First-principles data

Within DFT-r2SCAN, an O atom (bonded to 2 In and 1 Zn; 2.91 Å from the defect) at an O vacancy (charge 0; the missing O was bonded to 2 In and 2 Zn; nearest metals In at 1.3 Å, In at 1.8 Å, Zn at 2.3 Å, Zn at 2.7 Å and Ga at 3.5 Å) in amorphous In-Ga-Zn-O (In:Ga:Zn = 2:1:1) (remark: not checked against measurements; a learned potential made the glass; includes a lasting rearrangement of the glass; with the core hole its sign may differ) is found to have an initial-state O 1s binding-energy shift (relative to its element's mean in the defect-free film) of -0.13 eV and an initial-state O 1s binding-energy shift (relative to the same atom without the defect) of 0.38 eV.

A Zn atom (neighbours O at 1.97, 1.99, 2.00 and 2.01 Å; nearest metal Zn at 2.64 Å; 4.08 Å from the defect) at an O vacancy (charge +1; the missing O was bonded to 1 In and 3 Zn; nearest metals In at 1.6 Å, Zn at 2.0 Å, Zn at 2.2 Å, Zn at 2.6 Å and Zn at 3.0 Å) in amorphous In-Ga-Zn-O (In:Ga:Zn = 5:1:6) was studied in DFT-r2SCAN (remark: a learned potential made the glass; this form is never the stable one in HSE06), where its net s spin on the atom (in its PAW sphere) equals 0.002 electrons, its net p spin on the atom (in its PAW sphere) equals 0.002 electrons and its net d spin on the atom (in its PAW sphere) equals 0.002 electrons.

Al<sub>2</sub>B<sub>2</sub>Ru<sub>3</sub> (Cmmm) (r2SCAN structure, axes c < a < b) was studied in r2SCAN + spin-orbit coupling, where its ballistic conductance per area (across the (111) plane) equals 0.548 ×10¹⁵ S/m².

Within r2SCAN on HSE06 geometries, a H interstitial defect in gallium(III) arsenide (charge 0, spin 1/2, about C3v symmetry, nucleus: Ga with 4 As at 2.44 to 2.46 Å, 5.86 Å from the atom with the most spin, mean of 3 alike) (remark: this charge is never the stable one) is found to have a net spin on the atom (in its Voronoi cell) of 0.014 electrons.

Within RPBE on r2SCAN geometries, Al incorporated on the W sublattice in tungsten silicide (I4/mmm) (rich limits set by the pure elements or spontaneous vacancies, ignoring other compounds) (remark: not checked against measurements; may not be converged with the cell's size) is found to have a solution energy (W-rich, Al from bulk Al) of 3.09 eV and a solution energy (Si-rich, Al from bulk Al) of 2.18 eV.

Within TASK on r2SCAN geometries, the I1 stacking fault on (0001) in BN (P63mc) (repeated every 48 Å) (remark: not checked against measurements; a shift away from the gap comes only from the repetition) is found to have a theoretical band gap narrowing of -0.050 eV, a valence band edge relative to the perfect crystal's of -0.002 eV and a conduction band edge relative to the perfect crystal's of 0.049 eV.

Ni incorporated on the La sublattice in hexagonal lanthanum(III) oxide (P-3m1) (in its lowest form at each charge) was studied in DFT-r2SCAN (remark: the supercell may bias an open shell's anisotropy; not checked against measurements), where its lowest principal value of the elastic dipole (positive if it expands the crystal) (charge 0) equals -8.8 eV, its middle principal value of the elastic dipole (positive if it expands the crystal) (charge 0) equals -8.8 eV and its highest principal value of the elastic dipole (positive if it expands the crystal) (charge 0) equals 0.6 eV.

Within LAK + Landauer transport, S substituting for Sc at the Σ5 (310)[001] symmetric tilt grain boundary in L12 Al<sub>3</sub>Sc (0.95 solute atoms per nm²) (remark: the same calculation in r2SCAN missed its lab check on pure metals' clean boundaries; may not be converged) is found to have a specific resistance added to the clean boundary's of 0.27 fΩ m², a specific resistance of 2.08 fΩ m², a mean electron reflection probability of 54.6 % and a Landauer conductance per area of 0.2624 ×10¹⁵ S/m².